Simulation summary

InGaZnO4 [P2/m], complex formed by a nitrogen atom occupying an oxygen lattice site and a lithium atom occupying a zinc lattice site, Ga and Zn ordered in rows, charge -1, spin 1/2, on the O site with 2 Ga and 2 Zn at a mean 2.03 Å, about Cs symmetry, nucleus: Zn with 1 N at 1.96 Å and 3 O at 1.98 to 2.05 Å, 1.96 Å from the atom with the most spin / PBEsol on HSE06 geometries (remark: the isotropic part lacks core polarization) / isotropic hyperfine coupling constant of ⁶⁷Zn: -25.7 MHz / axial component (A∥ − A_iso)/2 of the ⁶⁷Zn hyperfine tensor: -1.96 MHz
B4 ZnO, complex formed by a vacant zinc site and a copper atom occupying a zinc lattice site, charge -1, spin 1, about Cs symmetry, nucleus: Zn with 4 O at 1.95 to 2.02 Å, 3.26 Å from the atom with the most spin, mean of 2 alike / DD-PBE0 on HSE06 geometries (remark: the isotropic part lacks core polarization) / isotropic hyperfine coupling constant of ⁶⁷Zn: -2.43 MHz / axial component (A∥ − A_iso)/2 of the ⁶⁷Zn hyperfine tensor: 0.32 MHz